Crystal & Symmetry & Theory & Dissimilarity of the filled nickel d states to those of palladium [eV] \\
\hline
ZrNi2Si2 & I4/mmm, No. 139 & r2SCAN+rVV10 & 0.36 \\
Ni2AlSi & Fm-3m, No. 225 & r2SCAN meta-GGA & 0.40 \\
YNiSi2 & Cmcm, No. 63 & r2SCAN meta-GGA & 0.52 \\
Ni2SbTe2 & P63/mmc, No. 194 & r2SCAN+rVV10 & 0.64 \\